First-principles data

compound	space group	theory	remark	result
cubic CoAl(100) on top of rock-salt MgO(100)	-	r2SCAN+rVV10	this method failed a lab check: work of separation	interfacial work of separation 1.55 J/m2
TiSi2(001) [Cmcm]/cubic BAs(100) interface, coincidence cell 2	-	r2SCAN+rVV10 with HSE06 band edges	this method failed a lab check: a barrier's change between two metals on one substrate	Schottky barrier Φ_n 1.30 eV; Schottky barrier Φ_p 0.453 eV
2D heterostructure PtSe2/MoSTe	-	r2SCAN+rVV10	-	interlayer binding energy per unit area 16.7 meV Å⁻²; interlayer separation 3.70 angstrom; interfacial dipole step ΔV 0.241 eV
MgTa4N3	R-3m	r²SCAN	-	volume per atom 12.5 Å^3/atom
tetragonal MgF2(100)/orthorhombic PtO2(100) stack, coincidence cell 2	-	r2SCAN+rVV10 with HSE06 band edges	-	E_v(MgF2) - E_v(PtO2) -3.65 eV; E_c(MgF2) - E_c(PtO2) 3.87 eV
hexagonal TiB2(10-11) on top of hexagonal C(0001)	-	r2SCAN+rVV10	-	interfacial work of separation 0.429 J/m2; shortest interfacial contact distance 3.25 angstrom; work function difference (TiB2 minus C) 0.314 eV
rhombohedral AlF3(01-12) on top of cubic KCl(100)	-	r2SCAN+rVV10	-	interfacial work of separation 0.333 J/m2; shortest interfacial contact distance 2.27 angstrom; interface dipole barrier 1.70 eV
orthorhombic Ba5Sb4(100)/tetragonal Rb2CaH4(001) stack, coincidence cell 2	-	r2SCAN+rVV10 with HSE06 band edges	-	E_v(Ba5Sb4) - E_v(Rb2CaH4) 1.91 eV; E_c(Ba5Sb4) - E_c(Rb2CaH4) -1.80 eV
fcc Ag(111)/cubic BeS(100) interface, coincidence cell 2	-	r2SCAN+rVV10 with HSE06 band edges	this method failed a lab check: a barrier's change between two metals on one substrate	Schottky barrier Φ_n 2.25 eV; Schottky barrier Φ_p 1.83 eV
monoclinic YTaO4(010) on top of monoclinic LuNbO4(010)	-	r2SCAN+rVV10	-	interfacial work of separation 2.12 J/m2; shortest interfacial contact distance 2.32 angstrom; interface dipole barrier -0.243 eV
C15 MgCu2(100)/cubic NaF(100) interface	-	r2SCAN+rVV10 with HSE06 band edges	this method failed a lab check: a barrier's change between two metals on one substrate	Schottky barrier Φ_n 2.23 eV; Schottky barrier Φ_p 6.61 eV
In0.3125Ga0.6875N/In0.0625Al0.9375N heterojunction grown on In0.0625Ga0.9375N(0001)	-	HSE06+SOC	this method failed a lab check: barrier for holes	E_v(In0.3125Ga0.6875N) - E_v(In0.0625Al0.9375N) 0.829 eV
rock-salt MgO(100) on top of rhombohedral NaRhO2(10-11)	-	r2SCAN+rVV10	-	interfacial work of separation 0.903 J/m2; shortest interfacial contact distance 2.00 angstrom; interface dipole barrier 0.106 eV
HfNbS	Pnma	r²SCAN	-	formation enthalpy -0.91 eV atom⁻¹
Fm-3m NaBr(100) on Pbcn Rh2S3(100)	-	r2SCAN+rVV10 with HSE06 band edges	-	E_v(NaBr) - E_v(Rh2S3) -2.69 eV; E_c(NaBr) - E_c(Rh2S3) 1.50 eV
hexagonal LaCu2(10-11) on top of cubic BaSnO3(100)	-	r2SCAN+rVV10	this method failed a lab check: work of separation	interfacial work of separation 2.89 J/m2